Simulation summary

CH2CO adsorbed on Ir(100) / optB88-vdW//rev-vdW-DF2 (remark: the same calculation in rev-vdW-DF2 missed its lab check on binding energies) / harmonic free energy of adsorption at 10 Pa (200 °C) -0.88 eV / harmonic free energy of adsorption at 10 Pa (300 °C) -0.59 eV / harmonic free energy of adsorption at 10 Pa (400 °C) -0.31 eV
AlHCl2 adsorbed on Al/Cu-terminated θ-CuAl2(101) / RPBE//rev-vdW-DF2 (remark: the same calculation in rev-vdW-DF2 missed its lab check on binding energies) / harmonic free energy of adsorption at 10 Pa (200 °C) 0.52 eV / harmonic free energy of adsorption at 10 Pa (300 °C) 0.78 eV / harmonic free energy of adsorption at 10 Pa (400 °C) 1.03 eV
MoBr4 adsorbed on Si-terminated Mo5Si3(110) / rev-vdW-DF2 (remark: this method missed its lab check on binding energies; some starts fell apart, so it may be short-lived) / harmonic free energy of adsorption at 10 Pa (200 °C) -1.72 eV / harmonic free energy of adsorption at 10 Pa (300 °C) -1.43 eV / harmonic free energy of adsorption at 10 Pa (400 °C) -1.15 eV